Calculated properties

| Crystal | Space group | Functional | DOS within ~0.4 eV of E_F [states/eV per atom] |
|---|---|---|---|
| Au12AgIn3 | Amm2 | GGA-PBEsol | 0.302 |